First-principles data

Crystal & Symmetry & System & Functional & Remark & Distance between the Ru-Al neighbours that the load stretches most (at 15% tensile strain) [Å] & Distance between the Ru-Al neighbours that the load stretches most (at 17.5% tensile strain) [Å] & Distance between the Ru-Al neighbours that the load stretches most (at 20% tensile strain) [Å] & Distance between the Ru-Al neighbours that the load stretches most (at 22.5% tensile strain) [Å] & Distance between the Ru-Al neighbours that the load stretches most (at 25% tensile strain) [Å] & Distance between the Ru-Al neighbours that the load stretches most (at 27.5% tensile strain) [Å] \\
\hline
RuAl & Pm-3m & under a constant hydrostatic pressure of 4 GPa, in tension along [111], other stresses relaxed, stress and strain counted from the hydrostatic state & r2SCAN meta-GGA & run without spin, though a magnetic state lies lower at the highest stress; past the first instability in r2SCAN & 2.952 & 3.016 & 3.080 & 3.144 & 3.208 & 3.272 \\